Simulation summary

With MS2, we obtain for Mg3SSeTe (P3m1, trigonal) a calculated Eg of 2.03 eV.
With DFT-HSE06, we obtain for rutile iron(II) fluoride (P42/mnm, tetragonal) (+2% biaxial strain in the (001) plane) a calculated Eg of 3.64 eV.
Calculations on CsLiTaNbO6 (R3m, rhombohedral) with DFT-HSE06 yield a calculated Eg of 4.16 eV.
With DFT-PBE, we obtain for AgBiF4 (Cmmm, orthorhombic) a calculated Eg of 1.59 eV.